DFT results

DFT-LDA predicts that a sheet of InGa5Te4S2 in Cm (1 layer) (remark: doubtful) has an IP of 5.54 eV.
HSE06 hybrid DFT gives a neutral interstitial boron atom (B(i)) in intermetallic Sc6ZnIn in P4/mmm (32-atom cell, from the pure elements) (remark: doubtful: it includes the strain energy of another functional's geometry) a ΔEf of -0.64 eV.
MS-PBEl predicts that an osmium-on-ruthenium substitution (Os(Ru)) in intermetallic TiRuFeAl in F-43m (1 in 8) (remark: doubtful: it includes the strain energy of another functional's geometry) has a ΔE_sub of 0.19 eV.
DFT (PBEsol) gives P substituting for N (next to 4 Hf, 1 Mo and 1 Ti) in Hf2TiMoN2 in Amm2 (1 in 8) an electronic density of states near the Fermi level (within about 0.4 eV) of 0.588 states/eV per atom.
BEEF-vdW predicts that a bismuth-on-cadmium substitution (Bi(Cd)) (site 5 of 6) in Cd6MgSe3Te4 in R3m (1 in 18) (remark: doubtful: the moment doesn't fit the electron count, so bands are partly filled on this k-mesh) has a net μ_spin per cell of 0.778 μ_B and a highest spin magnetic moment among all atomic sites of 0.266 μ_B.
r2SCAN meta-GGA predicts that a (100)-oriented surface of ZrMoN (zirconium molybdenum nitride) in P4/nmm (8.0 Å film) has a work function φ of 3.26 eV.
HSE12s gives an indium-on-silver substitution (In(Ag)) in intermetallic Mo6CoAg in Pm-3 (1 in 4) an electronic density of states near the Fermi level (within about 0.4 eV) of 0.489 states/eV per atom, a spin polarization around the Fermi energy of 2.88 % and a highest spin magnetic moment among all atomic sites of 2.634 μ_B.
r2SCAN meta-GGA predicts that the (10-10) surface of CaHgSn in P63mc (16.6 Å film) has a work function φ of 4.15 eV.